Simulation summary

MgZnO$_2$ (Pmc21) with 12.5% of the Zn sites occupied by Mo (2.6×10²¹ cm⁻³), ordered alloy, periodic array of neutral dopants, at the undoped r2SCAN lattice, site symmetry m, no spin-orbit coupling by r2SCAN (remark: not checked against measurements; the host is distorted throughout the cell; another form is close in energy, and other methods may prefer it; the valence band edge is ill-defined) => calculated mean energy of the majority-spin Mo d level in the gap above the valence band edge 2.04 eV, calculated lower edge of the majority-spin in-gap Mo d band relative to the VBM 1.65 eV, calculated upper edge of the majority-spin Mo d in-gap level relative to the VBM 2.13 eV, occupation of the majority-spin Mo d level in the band gap 100 %, share on Mo of the majority-spin Mo d level in the gap 68 %